First-principles data

Q: What does DFT (PBEsol) give for cubic PaAs (Fm-3m)?
A: The logarithmic average phonon frequency ω_log with spin-orbit coupling is 11.1 meV and the λ⟨ω²⟩ with SOC is 19 meV².

Task: estimate the r2SCAN meta-GGA result for orthorhombic Ca2TiO4 (Pmc21).
Answer: optical dielectric constant 4.61, min. optical phonon freq. (Γ point) 104 cm^-1, maximum phonon frequency ω_max at Γ (with NAC) 821 cm^-1 and mean polar phonon frequency 133 cm^-1